Simulation summary

HCOOH* → HCO* + OH* on the Ru(10$\bar{1}$5) surface with 1.8 PhEt nm⁻² preadsorbed, 1.69 nm² cell, PhEt: ethylbenzene / r²SCAN+rVV10//rev-vdW-DF2 (remark: the same calculation in rev-vdW-DF2 missed its lab check on clean surfaces' barriers; any barrier to entering the layer is left out) / transition-state energy referenced to the vapour-phase reactant -1.19 eV